DFT results

When the Co-C pair (Co_i–C_Si) in diamond cubic silicon (charge 0, spin 1/2, about C2v symmetry, nucleus: Co with 9 Si at 2.34 to 2.66 Å, part of the defect and with the most spin) is calculated with PBEsol on HSE06 geometries (remark: not checked against measurements), the quadrupole coupling eQVzz/h of ⁵⁹Co is -79.5 MHz.
We ran r²SCAN on HSE06 geometries on a Co substitutional on Hf in monoclinic hafnia (charge -2, spin 3/2, about C1 symmetry, nucleus: Co with 6 O at 2.06 to 2.29 Å, part of the defect and with the most spin) (remark: not checked against measurements) and found that its quadrupole coupling eQVzz/h of ⁵⁹Co is 60.7 MHz.
When a Co substitutional on Ga in wurtzite gallium(III) nitride in P63mc (charge -1, spin 3/2, about C3v symmetry, nucleus: Co with 4 N at 2.02 to 2.03 Å, part of the defect and with the most spin) is calculated with DD-PBE0 on HSE06 geometries (remark: not checked against measurements), the quadrupole coupling eQVzz/h of ⁵⁹Co is -3.43 MHz.
When a Co substitutional on Ga in β-gallium(III) oxide in C2/m (charge +1, spin 1/2, on the Ga site with 6 O at a mean 2.00 Å, about Cs symmetry, nucleus: Co with 6 O at 1.84 to 1.95 Å, part of the defect and with the most spin) is calculated with DD-PBE0 on HSE06 geometries (remark: not checked against measurements), the quadrupole coupling eQVzz/h of ⁵⁹Co is -130 MHz.
We ran HSE06 on Co on In's site in bixbyite In2O3 in Ia-3 (charge +1, spin 1/2, on the In site with 6 O at a mean 2.18 Å, about S6 symmetry, nucleus: Co with 6 O at 1.94 Å, part of the defect and with the most spin) (remark: not checked against measurements) and found that its quadrupole coupling eQVzz/h of ⁵⁹Co is 125 MHz and its field-gradient asymmetry η is 0.00.